With DFT-PBEsol, we obtain for a neutral Sn vacancy in SnGe4Si (No. 5) (24-atom cell, from the pure elements) an energy of formation of 2.34 eV.